Calculated properties

When monoclinic Mg3P2 in C2/m (-1.6% (001) biaxial strain) is calculated with r²SCAN, the calculated band-gap energy is 1.8 eV. Experiment gives unstrained Mg3P2 (Ia-3) a band gap of 1.6 eV (approximate value).
When Sr2TeBr2 in R-3m is calculated with SCAN+rVV10, the mh* (harmonic average over directions) is 0.734 m0.
When CrGa in P21 (on the lattice of CrSn) is calculated with TM, the calculated band-gap energy is 0.0 eV.
When orthorhombic ScHSSe in Cmc21 is calculated with rev-vdW-DF2, the atomic volume is 21 Å³/atom.
We ran TASK on orthorhombic Pd3Co5 in Pmm2 and found that its calculated band-gap energy is 0.0 eV.
We ran HSE06 on orthorhombic AuPt2Ni2Sc in Imm2 (+0.8% (001) biaxial strain) and found that its calculated band-gap energy is 0.0 eV.
When monoclinic Pd2Co3Ru2 in C2/m is calculated with r²SCAN, the magnetic moment is 1.0 μB per atom.
When tetragonal ZrHf2SiS8 in P-42m is calculated with GAM, the E_form is -0.7 eV/atom.
When 2H-WS2 in P63/mmc (+3.6% shear strain between [11-20] and [1-100]) is calculated with MVS (remark: doubtful), the CBM effective mass is 0.56 m0.
When triclinic SnCdPb2Te4 in P-1 is calculated with BEEF-vdW (remark: doubtful: it includes the strain energy of another functional's geometry), the total-energy difference E − E(ordered Cmmm) is -4.843 meV per atom.
We ran PBEsol on orthorhombic Al4AsSb3 in Amm2 and found that its atomic volume is 28 Å³/atom.
We ran r2SCAN-L on MoWSi2C4 in P3m1 and found that its atomic volume is 12 Å³/atom.